Within G0W0@ωB97X-D3(BJ)//ωB97X-D3(BJ), gaseous ZnMe2(py) (name: dimethyl(pyridine)zinc) (remark: not checked against measurements) is found to have a vertical ionization energy from occupied level 8 (counted from the HOMO, degenerate levels as one) of 12.7 eV, a vertical ionization energy from occupied level 9 (counted from the HOMO, degenerate levels as one) of 12.8 eV, a vertical ionization energy from occupied level 10 (counted from the HOMO, degenerate levels as one) of 13.6 eV, a vertical ionization energy from occupied level 11 (counted from the HOMO, degenerate levels as one) of 14.4 eV, a vertical ionization energy from occupied level 12 (counted from the HOMO, degenerate levels as one) of 14.8 eV and a vertical ionization energy from occupied level 13 (counted from the HOMO, degenerate levels as one) of 15.2 eV.